Computed values

* ZrPd6Au2 (P42/mnm, tetragonal): DFT-r2SCAN unscreened Drude plasma frequency ħω_p 4.47 eV, minimum Drude plasma frequency over polarization directions 3.58 eV, localized surface plasmon resonance quality factor −ε1/ε2 at 633 nm 0.09, solar absorptance at zero transmittance 40 %, visible light transmittance of a 10 nm film 22 %, hyperbolic bandwidth 0.00 eV